Calculated properties

N2H4* → NH2NH* + H* on Mo(110) precovered with 1.1 C6H6/nm², slab cell with a surface area of 1.75 nm² | RPBE//rev-vdW-DF2 (remark: any barrier to entering the layer is left out) | apparent activation energy relative to the gas-phase reactant: -0.06 eV